Calculated properties

A C atom (in C4H12NSi; bonded to 3 H and N; 2.5 Å above the adsorbate-free surface's top heavy atom) of reacted SiMe2(NMe2)2 (split into C4H12NSi (on Ga and O) and C2H6N (on Ga)) on clean β-Ga₂O₃(010) surface (coverage 0.73 per nm²) was studied in r2SCAN ΔSCF on r2SCAN+rVV10 geometries (remark: its lab check passed, but had no case like this; the surface is metastable, as it has a lower form; other products may be lower), where its C 1s core-level binding energy (CLBE, from the surface's pre-adsorption vacuum level, aligned to one measured peak) equals 292.09 eV.
Within DFT-HSE06, a Pd_Al center in wurtzite AlN (No. 186) (net spin 1 μB at charge +2 and 2 μB at charge +1) (remark: such values missed their lab check) is found to have a reorganization energy in charge state +2, from the optimized geometry of charge state +1 of 0.54 eV, an electron–phonon coupling strength (Huang–Rhys factor) in charge state +2, from the geometry of charge state +1 of 8.4, an effective phonon energy at charge +2, +2/+1 configuration coordinate of 51 meV, a reorganization energy in charge state +1, from the optimized geometry of charge state +2 of 0.61 eV, an electron–phonon coupling strength (Huang–Rhys factor) in charge state +1, from the geometry of charge state +2 of 9.2 and an effective phonon energy at charge +1, +2/+1 configuration coordinate of 54 meV.
Within PW6B95-D3(BJ)//ωB97X-D3(BJ) (ωB97X-V for some structures), the product complex for the gas-phase ligand-exchange reaction WO(CH₃)₃Cl + Al(CH₃)₃ → WO(CH₃)₄ + Al(CH₃)₂Cl (singlet) (remark: not checked against measurements) is found to have a H_rel (298 K, separated reactants as zero) of -132.8 kJ/mol.
Within DFT-r2SCAN, a nearest-neighbor N_O–Y_Hf pair in ferroelectric orthorhombic HfO₂ (charge +1, at a 3-fold site of O, C1 symmetry) is found to have a bond length r(N–O) in the defect centre of 1.380 Å and a total magnetic moment (spin contribution) of 1 μB.
An F atom (bonded to As of the surface) of reacted ClF3 (split into Cl (on As), F (on As) and 2 × F (on Ga)) on clean GaAs(110) (coverage 0.74 per nm²) was studied in PBEsol ΔSCF on r2SCAN+rVV10 geometries (remark: not checked against measurements; other products may be lower), where its ΔBE F 1s vs. gaseous ClF₃ reference averaged over 3 F atoms bonded to Cl equals -3.95 eV.
An In atom (bonded to 5 O and 1 H; to 6 O without the defect; 2.00 Å from the defect) at an O vacancy holding two H (charge +2; as one H on metal and a hydroxyl; the missing O was bonded to 4 In; nearest metals In at 2.1 Å, In at 2.1 Å, In at 2.4 Å, In at 2.6 Å and In at 3.5 Å) in am-In₂O₃ was studied in LAK on r2SCAN geometries (remark: such values missed their lab check, which had only other elements; a learned potential made the glass), where its C_Q (e²qQ/h) of ¹¹⁵In equals -225 MHz.
The etch step I2(g) → I (held as an anion, near the surface but with no covalent bond to it) + I (on a further Si), with the surface's Si-Si parted, and Si-H formed (the first reaction of I2 near the Si-Si back bond of (*Si)SiI3; once the site has reacted with 2 HI) on (100) silicon with a 2×1 dimer reconstruction and every dimer atom singly H-terminated (1.18 nm² cell) was studied in rev-vdW-DF2//r2SCAN+rVV10 (remark: not checked against measurements), where its reactant adsorption energy (negative if bound) equals -0.58 eV and its product energy relative to the separated reactants equals 0.01 eV.
A Ga atom (neighbours O at 1.89, 1.90, 1.94, 2.03, 2.14 and 2.35 Å; nearest metal Ga at 2.84 Å; 2.49 Å from the defect) at interstitial H (charge +1; as a hydroxyl; nearest metals Ga at 2.3 Å, Ga at 2.5 Å, Ga at 2.5 Å, Ga at 2.7 Å and Ga at 3.2 Å) in amorphous In-Ga oxide (In:Ga = 1:5) was studied in DFT-r2SCAN (remark: not checked against measurements; a learned potential made the glass; without the cell's charged background, about 0.2 eV higher per unit of positive charge; with the core hole its sign may differ), where its Ga 1s XPS binding energy shift (initial-state approximation) referenced to the mean of all Ga sites in the defect-free film equals 0.33 eV and its initial-state chemical shift of the Ga 1s XPS binding energy from the same atom's defect-free value equals 0.27 eV.